r2SCAN meta-GGA run on Mo2AsS2 in P2_1/m, no. 11, (010) face, 9.5 Å thick layer finished: work function = 4.53 eV
r2SCAN meta-GGA run on Pd3PtGe2 in C2/c, no. 15, (001) face, 7.6 Å thick layer finished: work function = 4.64 eV
HSEsol run on Pt2Ni8Ga in C2/m, no. 12, (001) face, 10.9 Å thick layer finished: work function = 4.61 eV
DFT (PBEsol) run on MnFe2Ni3 in P4/mmm, no. 123, (101) face, 4.8 Å thick layer finished: work function = 4.51 eV
r²SCAN+SOC run on Ta3W4Mo in P4/mmm, no. 123, (110) face, 4.5 Å thick layer finished: work function = 4.69 eV
vdW-DF-cx run on Ru3Ir2NiAl2, (110) film, about 8 Å thick (on the ordered crystal's own axes), with Ga for the outermost Al finished: work function = 5.17 eV
MS-PBEl run on ZrIrCoZn in F-43m, no. 216, (110) face, 10.8 Å thick layer finished: work function = 4.24 eV
TASK run on Ca2La3Ir2 in C2/m, no. 12, (110) face, 3.7 Å thick layer finished: work function = 2.14 eV
DFT (PBEsol) run on delta-TiH2, (111) face, 7.6 Å thick layer finished: work function = 4.26 eV
HISS run on IrAg2Zn8 in Immm, no. 71, (001) face, 11.3 Å thick layer finished: work function = 4.04 eV
r2SCAN meta-GGA run on rock-salt YS, (001) face, 10.9 Å thick layer finished: work function = 2.33 eV
DFT-LDA run on Sc2ZnAl2 in P4/mbm, no. 127, (100) face, 6.5 Å thick layer finished: work function = 3.53 eV
DFT (PBEsol) run on Sc2Te in C2/m, (100) surface, 7.5 Å film finished: work function = 3.57 eV
vdW-DF run on Mg4IrCu in P4/mmm, (110) surface, 9.1 Å film finished: work function = 3.55 eV
HSE06 hybrid DFT run on BaRh2Zn in R-3m, no. 166, (11-20) face, 8.8 Å thick layer finished: work function = 3.19 eV
r2SCAN meta-GGA run on Ti5Ru in P4/mmm, no. 123, (110) face, 6.4 Å thick layer finished: work function = 4.17 eV
HSE06 hybrid DFT run on TaPt4 in I4/m, no. 87, (110) face, 13.3 Å thick layer finished: work function = 4.89 eV
r²SCAN+rVV10 run on LaNiCuSi2 in P4/nmm, (100) surface, 8.2 Å film finished: work function = 3.92 eV
v2-sregTM run on HfAg, (001) film, approximately 13 Å thick, with Ti on the outermost Hf sites finished: work function = 4.05 eV
r2SCAN meta-GGA run on Zr6Ga2Al, (10-10) film, around 13 Å in thickness, indices relative to the ordered structure's axes, outermost Ga exchanged for Si finished: work function = 3.64 eV
HSE06 hybrid DFT run on NbSe4 in P4/mcc, no. 124, (100) face, 11.8 Å thick layer finished: work function = 5.50 eV
DFT (PBEsol) run on Ca3CuIn3Si2 in P-62m, no. 189, (10-10) face, 6.2 Å thick layer finished: work function = 3.50 eV
HISS run on Y6Rh5Cu in Cmmm, no. 65, (010) face, 7.2 Å thick layer finished: work function = 3.50 eV
HSE06 hybrid DFT run on Pd5Ag3 in Fmmm, (110) surface, 6.8 Å film finished: work function = 4.93 eV
DFT-LDA run on Ir2Rh7 in P-31m, no. 162, (11-20) face, 4.6 Å thick layer finished: work function = 5.18 eV
GAM run on Mg3ScNi4 in P4/mmm, (110) surface, 8.7 Å film finished: work function = 3.73 eV
r2SCAN meta-GGA run on Ir3Rh5 in P4/mmm, no. 123, (110) face, 9.5 Å thick layer finished: work function = 5.31 eV
HSE06+D3(BJ) run on Zr2TaSe6 in C2/m, no. 12, sheet, N = 2 layers finished: work function = 5.02 eV
DFT-LDA run on TiCo2NiSi2 in P2_1/m, no. 11, (010) face, 7.3 Å thick layer finished: work function = 4.82 eV
WC run on HfZr2C3 in P-3m1, no. 164, (10-10) face, 11.4 Å thick layer finished: work function = 3.37 eV
HSE03 run on CoNiSi in Pnma, no. 62, (110) face, 4.4 Å thick layer (remark: doubtful) finished: work function = 4.74 eV
HSE06 hybrid DFT run on NbMoS2Se2, As_S (next to 1 Mo and 2 Nb) in a sheet, sublattice concentration 1/12 (remark: doubtful) finished: work function = 5.64 eV